Calculated properties

Ba2InAlO5 (Imma) by r2SCAN meta-GGA → nearest-neighbour bond length d(Al–O) 1.75 Å, nearest-neighbour bond length d(In–O) 2.13 Å, nearest-neighbour bond length d(Ba–O) 2.66 Å
TiCrIr6 (P-6m2) by r2SCAN meta-GGA → nearest-neighbour bond length d(Cr–Ir) 2.67 Å, shortest Ir–Ir bond length 2.67 Å, nearest-neighbour bond length d(Ti–Ir) 2.70 Å
orthorhombic La3Ag5Zn6 (Immm) by r2SCAN meta-GGA → nearest-neighbour bond length d(Ag–Zn) 2.64 Å, nearest-neighbour bond length d(La–Zn) 3.16 Å
cubic YIrP (P2_13) by r2SCAN meta-GGA → nearest-neighbour bond length d(Ir–P) 2.27 Å, nearest-neighbour bond length d(Y–P) 2.87 Å